DFT results

Within DFT-r2SCAN, FrPN2 [C2/c] is found to have a magnitude of the N quadrupole coupling constant of 2.32 MHz and a highest pure quadrupole resonance frequency of nitrogen of 1.99 MHz.